Simulation summary

Calculations on B3N2P [I-4m2] with DFT (LDA) yield a volume of 7.5 Å³ per atom.
With DFT-r2SCAN, we obtain for CsZnGaF6 [P312] (lattice parameters set to CsZnAlF6 values) a static permittivity of 5.2.
Calculations on Li3CuCl4 [I-42m] with DFT-PBEsol yield a calculated smallest direct gap of 2.843 eV.
With DFT-PBEsol, we obtain for CsRbO [F-43m] a lowest optical phonon at the zone centre (negative if imaginary) of 100.1 cm⁻¹, a mean electronic relative permittivity of 4.056, a long-wavelength refractive index (mean over directions) of 2.014 and a birefringence (extraordinary less ordinary index) of 0.000.
With DFT-PBEsol, we obtain for AgAsSnS4 [Imma] an elastic Debye temperature of 254.3 K.
With HSE06+D3, we obtain for Mo2WSe6 [Cm] a volume of 20.2 Å³ per atom.
With HSEsol, we obtain for B8 BaO a calculated band gap of 3.73 eV. As measured, BaO (Fm-3m) has a band gap of 4.2 eV (single crystal).
With HSEsol, we obtain for VRu2Si [Fm-3m] (remark: not the ground state) a net moment of 0.25 μB per atom.